Simulation summary

Formula  Case  Theory  Remark  ΔE of ligand uptake [eV]
MnCl2 (10-14) surface  reaction Mn(OiPr)* + Cl* + iPrOH(g) → Mn(OiPr)2* + HCl(g) at a top Mn atom (originally bonded to 5 Cl), A = 1.58 nm² per surface cell  HSE06-D3(BJ)//r2SCAN+rVV10  not checked against measurements  0.57
fluorine-terminated m-ZrO2(-111) with a F surface density of 18.0 nm⁻²  reaction Zr(NMe2)2* + F* + HNMe2(g) → Zr(NMe2)3* + HF(g) at a top Zr atom (originally bonded to 6 F; already out on the surface, 6.4 Å from its lattice site), rebuilt surface structure, A_cell = 1.33 nm²  r2SCAN+rVV10  not checked against measurements; includes a rearrangement of the surface; the last uptake includes an O atom's return to its site; the surface has many rebuilt forms, and lower ones may exist; the surface is metastable, as it has a lower form  1.53
CuCl2 (001) surface  reaction Cu* + Cl* + CF3COOH(g) → Cu(CF3COO)* + HCl(g) at a top Cu atom (originally bonded to 4 Cl), A = 1.67 nm² per surface cell  rev-vdW-DF2//r2SCAN+rVV10  not checked against measurements; a lower magnetic state may exist; its electronic state is in doubt  0.70
β-ZrF4(100) plus one ZrF4 formula unit  reaction ZrI* + F* + HI(g) → ZrI2* + HF(g) at the added Zr atom (originally bonded to 6 F), A = 1.54 nm² per surface cell  r2SCAN+rVV10  not checked against measurements  0.36
β-ZrF4(100) plus one ZrF4 formula unit  reaction Zr(NH2)3* + F* + NH3(g) → Zr(NH2)4* + HF(g) at the added Zr atom (originally bonded to 6 F), A = 1.54 nm² per surface cell  ωB97M-V//r2SCAN+rVV10  not checked against measurements; a state may be metastable  0.94
amorphous Al2O3 at zero adsorbate coverage  reaction Al(OCH3)* + CH3OH(g) → Al(OCH3)2* + H* (on O) at a top Al atom (originally bonded to 3 O), A = 1.11 nm² per surface cell  rev-vdW-DF2//r2SCAN+rVV10  not checked against measurements; one patch of a glass that a learned potential made  -1.97
InF3 (01-12) surface  reaction In* + F* + Hdmae(g) → In(dmae)* + HF(g) (dmae = 2-dimethylaminoethoxide) at a top In atom (originally bonded to 6 F), A = 1.17 nm² per surface cell  RPBE//r2SCAN+rVV10  not checked against measurements  0.18
SnF4 (001) surface  reaction Sn* + NMe3(g) → Sn(NMe3)* at a top Sn atom (originally bonded to 6 F), A = 1.65 nm² per surface cell  r2SCAN+rVV10  not checked against measurements  -1.93
ZnF2 (110) surface  reaction Zn* + N2H4(g) → Zn(N2H4)* at a top Zn atom (originally bonded to 5 F), A = 1.65 nm² per surface cell  RPBE//r2SCAN+rVV10  not checked against measurements  -1.21
six-coordinate site of α-AlF3(01-12)  reaction Al* + PEt3(g) → Al(PEt3)* at a top Al atom (originally bonded to 6 F), A = 1.92 nm² per surface cell  ωB97M-V//r2SCAN+rVV10  not checked against measurements; a state may be metastable  -1.92
GaF3(01-12) (5-fold-coordinated site)  reaction Ga(tfac)* + F* + Htfac(g) → Ga(tfac)2* + HF(g) (tfac = trifluoroacetylacetonate) at a top Ga atom (originally bonded to 5 F), A = 2.01 nm² per surface cell  HSE06-D3(BJ)//r2SCAN+rVV10  not checked against measurements; a state may be metastable  0.61
YF3(010) with an extra YF3 formula unit  reaction YCl* + F* + SiCl4(g) → YCl2* + SiFCl3(g) at the added Y atom (originally bonded to 6 F), A = 1.66 nm² per surface cell  ωB97M-V//r2SCAN+rVV10  not checked against measurements  -0.21